Simulation summary

An O atom (bonded to 2 Ga; 3.93 Å from the defect) at an O vacancy holding one H (charge -1; as H on metal; the missing O was bonded to 1 In and 2 Zn; nearest metals Zn at 1.2 Å, In at 1.9 Å, Zn at 2.1 Å, Ga at 3.1 Å and Zn at 3.7 Å) in amorphous InGaZnO4 of low density (5.53 g/cm³) was studied in r²SCAN (remark: not checked against measurements; a learned potential made the glass; metals trap two of the electrons, and in HSE06 such forms are almost never as stable as charge +1; includes a lasting rearrangement of the glass; without the cell's charged background, about 0.2 eV higher per unit of positive charge; with the core hole its sign may differ), where its ΔE_B(O 1s, initial state) with respect to the pristine-film O average equals -0.55 eV and its O 1s binding energy shift in the initial-state approximation, relative to the same atom without the defect equals 0.30 eV.